According to r²SCAN+rVV10, LuMgRh2 (Fm-3m) has a width of the energy window where the principal components of Re ε differ in sign of 0.00 eV, a chroma of 1, a perceptual lightness L* of 76, an a* of 1, a b* value of 1 and a lowest plasma energy Ep over electric-field directions of 5.67 eV.